First-principles data

third transition state in the aqueous cleavage of the Sn-O bond of Sn(OH)3-OSi(OH)3 (a cluster model of a silicate of Sn) by H3PO4, 3 further explicit waters, etchant at 1 mol/L, a path on which the metal first binds the new group; at this point: Sn-O breaks / ωB97M-V/SMD//B3LYP-D4 (remark: the vibrations don't confirm a saddle) / Sn-O Wiberg bond order (bond to the leaving group) 0.04 / intrinsic atomic orbital charge on the central Sn 1.99 e / intrinsic atomic orbital charge on the leaving O -0.90 e
second transition state in the aqueous cleavage of the Sn-O bond of Sn(CH3)(OH)2-OSn(OH)2CH3 (a cluster model of a tin-oxo resist) by HCl, 3 further explicit waters, etchant at 1 mol/L, its parts already together, a path on which the metal first binds the new group; at this point: Sn-O breaks / ωB97M-V/SMD//B3LYP-D4 (remark: the vibrations don't confirm a saddle) / Sn-O Wiberg bond order (bond to the leaving group) 0.04 / intrinsic atomic orbital charge on the central Sn 1.72 e / intrinsic atomic orbital charge on the leaving O -0.87 e
third transition state in the aqueous cleavage of the Sn-O bond of Sn(OH)3-OSi(OH)3 (a cluster model of a silicate of Sn) by F⁻, 3 further explicit waters, etchant at 1 mol/L, a path on which the metal first binds the new group; at this point: Sn-O breaks / ωB97M-V/SMD//B3LYP-D4 / Sn-O Wiberg bond order (bond to the leaving group) 0.04 / intrinsic atomic orbital charge on the central Sn 2.00 e / intrinsic atomic orbital charge on the leaving O -0.93 e
third transition state in the aqueous cleavage of the Sn-O bond of Sn(OH)3-OSn(OH)3 (a cluster model of SnO2) by F⁻, 4 further explicit waters, etchant at 1 mol/L, a path on which the metal first binds the new group; at this point: Sn-O breaks / ωB97M-V/SMD//B3LYP-D4 / Sn-O Wiberg bond order (bond to the leaving group) 0.03 / intrinsic atomic orbital charge on the central Sn 1.99 e / intrinsic atomic orbital charge on the leaving O -0.92 e
intermediate in the aqueous cleavage of the Sn-O bond of Sn(OH)3-OZn(OH)(H2O)2 (a cluster model of an oxide of In, Ga, Zn or Sn, such as IGZO or ITO) by HCl, 3 further explicit waters, etchant at 1 mol/L, its parts already together, a path on which the metal first binds the new group; at this point: with the bond whole and a new group other than water on the metal / ωB97M-V/SMD//B3LYP-D4 / Sn-O Wiberg bond order (bond to the leaving group) 0.43 / intrinsic atomic orbital charge on the central Sn 1.82 e / intrinsic atomic orbital charge on the leaving O -0.99 e / Sn-Cl Wiberg bond order (new bond) 0.55
second transition state in the aqueous cleavage of the Sn-O bond of Sn(OH)3-OGa(OH)2(H2O) (a cluster model of an oxide of In, Ga, Zn or Sn, such as IGZO or ITO) by HCl, 3 further explicit waters, etchant at 1 mol/L, its parts already together, a path on which the metal first binds the new group; at this point: 2 H transfers / ωB97M-V/SMD//B3LYP-D4 / Sn-O Wiberg bond order (bond to the leaving group) 0.48 / intrinsic atomic orbital charge on the central Sn 1.84 e / intrinsic atomic orbital charge on the leaving O -0.91 e
first transition state in the aqueous cleavage of the Sn-O bond of Sn(OH)3-OZn(OH)(H2O)2 (a cluster model of an oxide of In, Ga, Zn or Sn, such as IGZO or ITO) by HCl, 3 further explicit waters, etchant at 1 mol/L, its parts already together, a path on which the metal first binds the new group; at this point: Sn-Cl forms / ωB97M-V/SMD//B3LYP-D4 / Sn-O Wiberg bond order (bond to the leaving group) 0.45 / intrinsic atomic orbital charge on the central Sn 1.91 e / intrinsic atomic orbital charge on the leaving O -0.99 e / Sn-Cl Wiberg bond order (forming bond) 0.13
first transition state in the aqueous cleavage of the Sn-O bond of Sn(CH3)(OH)2-OSn(OH)2CH3 (a cluster model of a tin-oxo resist) by HCl, 3 further explicit waters, etchant at 1 mol/L, its parts already together, a path on which the metal first binds the new group; at this point: Sn-Cl forms and H transfer / ωB97M-V/SMD//B3LYP-D4 / Sn-O Wiberg bond order (bond to the leaving group) 0.62 / intrinsic atomic orbital charge on the central Sn 1.83 e / intrinsic atomic orbital charge on the leaving O -0.98 e / Sn-Cl Wiberg bond order (forming bond) 0.12
second transition state in the aqueous cleavage of the Sn-O bond of Sn(OH)3-OIn(OH)2(H2O) (a cluster model of an oxide of In, Ga, Zn or Sn, such as IGZO or ITO) by HF with H3O⁺, 3 further explicit waters, etchant at 1 mol/L, its parts already together, a path on which the metal first binds the new group; at this point: Sn-O breaks / ωB97M-V/SMD//B3LYP-D4 / Sn-O Wiberg bond order (bond to the leaving group) 0.05 / intrinsic atomic orbital charge on the central Sn 1.99 e / intrinsic atomic orbital charge on the leaving O -0.93 e
second transition state in the aqueous cleavage of the Sn-O bond of Sn(OH)3-OGa(OH)2(H2O) (a cluster model of an oxide of In, Ga, Zn or Sn, such as IGZO or ITO) by H3PO4, 3 further explicit waters, etchant at 1 mol/L, a path on which the metal first binds the new group; at this point: 2 H transfers / ωB97M-V/SMD//B3LYP-D4 / Sn-O Wiberg bond order (bond to the leaving group) 0.43 / intrinsic atomic orbital charge on the central Sn 1.96 e / intrinsic atomic orbital charge on the leaving O -0.84 e
transition state in the aqueous cleavage of the Sn-O bond of Sn(OH)3-OZn(OH)(H2O)2 (a cluster model of an oxide of In, Ga, Zn or Sn, such as IGZO or ITO) by water, 3 further explicit waters, in pure water, hydrolysis; at this point: Sn-O breaks / ωB97M-V/SMD//B3LYP-D4 / Sn-O Wiberg bond order (bond to the leaving group) 0.04 / intrinsic atomic orbital charge on the central Sn 1.96 e / intrinsic atomic orbital charge on the leaving O -0.85 e